DFT results

Q: What does PW6B95-D3(BJ)//ωB97X-D3(BJ) give for the gas-phase reaction HfCl₃F + HF → HfCl₂F₂ + HCl (remark: the same calculation in ωB97M-V missed its lab check on activation energies)?
A: The enthalpy barrier at 298 K with respect to the free reactants on the singlet potential energy surface is -3.3 kJ/mol.

Task: estimate the ωB97M-V//ωB97X-D3(BJ) result for the gas-phase protolysis Co(CH2CHCH2)(CO)3 + (CH3)3CNH2 → Co((CH3)3CNH)(CO)3 + CH3CHCH2 (remark: this method missed its lab check on activation energies).
Answer: TS enthalpy relative to isolated reactants (triplet surface, T = 298 K) 130.8 kJ/mol

Task: estimate the ωB97M-V//ωB97X-D3(BJ) result for the gas-phase abstraction Pt(CH3)3Cp + NH2 → Pt(CH2)(CH3)2Cp + NH3 (remark: this method missed its lab check on activation energies).
Answer: enthalpic barrier at 298 K from infinitely separated reactants along the doublet reaction path 22.7 kJ/mol

Q: What does PBE0-D3(BJ)//ωB97X-D3(BJ) give for the gas-phase reaction GeH₂(OCH₃)₂ + CH₃OH → GeH(OCH₃)₃ + H₂ (remark: the same calculation in ωB97M-V missed its lab check on activation energies)?
A: The enthalpy barrier at 298 K with respect to the free reactants on the singlet potential energy surface is 128.6 kJ/mol.